Computed values

- KNb2O3N in Pmm2: HSE06 calculated band-gap energy 0.75 eV
- Hg5Ga2Ge2Se11 in P1: r2SCAN calculated band-gap energy 1.32 eV
- BaPt in P63/mmc, no. 194: HSE06 calculated band-gap energy 0.00 eV
- cubic Br6Cs2LaNa: DD-r2SCANH with spin-orbit coupling calculated band-gap energy 7.07 eV